Calculated properties

Task: estimate the transition-state theory on optB88-vdW//r2SCAN+rVV10 result for SiH3Cl adsorbed on dried amorphous SiO2, with strained, exposed Si and 1.4 free OH per nm² (1.45 nm² cell, gas at 10 Pa) (remark: not checked against measurements; one patch of a glass that a learned potential made; the slab has a lower form).
Answer: lg θeq for molecular adsorption at 250 °C, with no reactions considered -7.0